According to r2SCAN+rVV10, the removal of one surface atom as InO(g) on initially bare InP(110), after adsorbing 12.2 O per nm² (1.47 nm² cell) (remark: not checked against measurements; a rebuilt layer, which a real surface needn't reach; an upper bound) has an energy cost of removal at the easiest site found, with any ligands abstracted from the surface of 5.36 eV.

According to r2SCAN+rVV10, the reaction S-H* + WF6 → S-WF5* + HF (first ligand exchange) on zinc-blende ZnS(110) surface at a H2S coverage of one per top Zn, with one third of the H2S present as SH + H (cell cross-section 1.22 nm² parallel to the surface) (remark: not checked against measurements; the reference surface relaxed to a lower form) has an adsorption energy before reaction (negative if bound) of -0.33 eV, a ΔE_rxn from the separated reactants to the separated products of 0.07 eV, an E_rxn with the gaseous product still adsorbed, relative to the separated reactants of -0.32 eV and a desorption energy of the gaseous product of 0.39 eV.

According to DD-r2SCAN, an Al–Al defect pair (Al_Hf–Al_Hf) in m-HfO2 (ground-state configuration in each charge state) (remark: its two charges lie on unlike sites or axes; not checked against measurements) has a (0/-2) level relative to the valence band maximum of 2.14 eV, a pressure derivative of the (0/-2) level position above the valence-band maximum of 16 meV/GPa and a linear pressure coefficient of E_CBM − ε(0/-2) of -8 meV/GPa.

According to PBEsol, the band of the O-H stretch of OH bonded to Hf (the highest in wavenumber of 3 such; one mode per cell) at the reacting site after the step O-Hf(C5H5)(OH)2* + H2O → O-Hf(OH)3* + CpH (earlier: HfCp(NMe2)3 binds at O-H and loses NMe2 as HNMe2, then H2O replaces the grafted group's NMe2 with OH, releasing HNMe2 (twice)) on α-cristobalite SiO2(101) with 4.9 single silanols per nm² (1.6 nm² cell) (remark: such values missed their lab check in r2SCAN+rVV10; the product may have lower forms) has a harmonic wavenumber of 3833 cm^-1.